Computed values

1. orthorhombic Sr2Si [#62]: GGA-PBE magnetic moment 0.00 μB per atom
2. CuAl2-type NiTa2: r²SCAN magnetic moment 0.00 μB per atom
3. cubic MnHg3Se4 [#215]: r²SCAN magnetic moment 0.00 μB per atom
4. cubic GaAuHf [#216]: r²SCAN magnetic moment 0.00 μB per atom